Computed values

reaction Ru(chd)(CO)3(g) → Ru(s) + C6H6(g) + 3 CO(g) + H2(g), chd: 1,3-cyclohexadiene
functional: ωB97M(2) with measured sublimation enthalpies
remark: the same calculation in ωB97M-V missed its lab check
ΔH_r at 298 K: 2.01 eV